At the HSE level, a Hf2Ni2Zn3(100) slab [#12] (12.3 Å thick layer) (remark: doubtful: it includes the strain energy of another functional's geometry) shows a surface energy of 1.98 J m-2.
According to HISS, the (11-20) surface of MgPbSnS3 [P3m1] (5.9 Å film) has a calculated electronic band gap of 0.81 eV.
At the r²SCAN level, a neutral Pd interstitial in Pd2SnSe3 [P-3] (36-atom cell) shows a maximum displacement of a host atom from its unrelaxed position of 2.325 Å.
According to r²SCAN, Ca2RuIrO6 [#12] (remark: doubtful: the run may have ended in a false, metastable or unconverged electronic or spin state) has an electronic density of states near the Fermi level (within about 0.4 eV) of 0.388 states/eV per atom, a near-EF spin polarization of -15.52 %, a highest spin magnetic moment among all atomic sites of 1.409 μB and a ΔH_mix relative to CaIrO3 (Cmcm) and CaRuO3 (Cmcm) of -16.27 meV atom⁻¹.